First-principles data

Q: What does r2SCAN meta-GGA give for the (01-11) surface of Sc3Cu2Ga (P-3m1)?
A: The surface energy σ is 1.45 J/m2.

Task: estimate the r2SCAN meta-GGA result for Zr₂TaC₃ (I4/mmm).
Answer: calculated bandgap energy 0.00 eV

Task: estimate the Boltzmann equation in r²SCAN, with Dy's mass set to 45 result for DyAgO₂ (R-3m) (temperature: 300, mass of: Dy, mass: 45.0).
Answer: orientation-averaged phonon thermal conductivity at room temperature from the Boltzmann transport equation using r²SCAN and a modified mass for one element 16.54 W/(m K), largest principal value of the r2SCAN BTE lattice thermal conductivity tensor at room temperature with the mass of one element artificially altered 18.72 W/(m K), lattice thermal conductivity along the least conductive direction at room temperature (BTE, r2SCAN, one element's atomic mass modified) 15.45 W/(m K), κ_lat anisotropy ratio (max/min) at room temperature from the r2SCAN phonon BTE with mass substitution on a single element 1.21, direction-averaged κL at room temperature without isotope scattering (r2SCAN phonon BTE, modified atomic mass for one element) 16.66 W/(m K) and r²SCAN BTE mode-averaged phonon linewidth normalized by frequency at room temperature with mass substitution on one element 2.07 %

Q: What does r2SCAN meta-GGA give for the (103) surface of Li2YTa2O7 (I4/mmm)?
A: The work function Φ is 2.67 eV.

Task: estimate the Eliashberg theory (on r²SCAN's linear response, with PBEsol's spin-orbit correction) result for Hf₃Si (Cmcm) (spin-orbit: if heavy).
Answer: r2SCAN superconducting transition temperature from isotropic Eliashberg theory including any spin-orbit correction 1.0 K, anisotropic Eliashberg Tc with the r2SCAN functional (incl. SOC correction, if any) 1.1 K, electron-phonon coupling strength from r²SCAN with any correction for spin-orbit interaction 0.52, r2SCAN logarithmically averaged phonon energy ħω_log, with the spin-orbit coupling correction if any 11.0 meV, Sommerfeld constant from r2SCAN with any spin-orbit coupling correction included 10.30 mJ/(mol K²) and clean-limit λL (r2SCAN, SOC-corrected where applicable) 73 nm

Q: What does r2SCAN meta-GGA give for MgAs₂ (I4₁22)?
A: The ρ is 3.98 g/cm^3, the signed distance to the hull of all other phases (positive above) is 46 meV per atom and the cohesive energy is 2.91 eV atom⁻¹.

Q: What does B3LYP give for Y2ScN3 (C2/m)?
A: The net magnetic moment μ is 0.00 μB/atom.

Task: estimate the r2SCAN meta-GGA result for Zr3Hg (Pm-3n).
Answer: net magnetic moment μ 0.00 μB/atom

Q: What does r2SCAN meta-GGA give for the (02-21) surface of Ca3Ga3TaSi2O14 (P321)?
A: The surface energy σ is 1.25 J/m2.

Q: What does G0W0 from HSE06 give for CuGeAsS (R3m) (start: HSE06)?
A: The minimum direct G0W0 band gap (HSE06 starting point) is 0.07 eV and the minimum direct gap minus fundamental gap (G0W0 on HSE06) is 0.00 eV.

Q: What does r²SCAN+U+rVV10 give for Ti₃GeO₈ (C222)?
A: The heat of formation is -2.93 eV atom⁻¹.

Task: estimate the r2SCAN meta-GGA result for Zr₂AsTe (R3m).
Answer: rms electron velocity at the Fermi level 5.36 10⁵ m/s, ħω_p,a 4.19 eV, b-axis plasma energy ħω_p 4.19 eV and c-axis plasma frequency 4.76 eV

Task: estimate the HSE06 hybrid DFT result for K₂HgSnSe₄ (I-42m).
Answer: calculated lowest direct bandgap 2.44 eV

Task: estimate the r²SCAN+DMFT at 600 K with a fixed double counting, paramagnetic, with an assumed rate for phonons result for MnFe3Al4 (I4/mmm) (double counting: fixed, bands: r2scan, kelvin: 600).
Answer: DMFT resistivity at 600 K 62 μΩ-cm and DMFT thermopower in the paramagnetic state at 600 K -3 μV/K

Task: estimate the phonons at Γ and the response to a field (r²SCAN+rVV10) result for molybdenum(IV) telluride (R3m).
Answer: ε_static as supplied to AMSET 16.6 and effective polar optical phonon energy 32 meV

Q: What does r2SCAN meta-GGA give for Mg₃Hg₂Se₅ (I-4m2)?
A: The maximum directional lattice thermal conductivity at room temperature from the Boltzmann transport equation with r2SCAN is 1.39 W/(m K).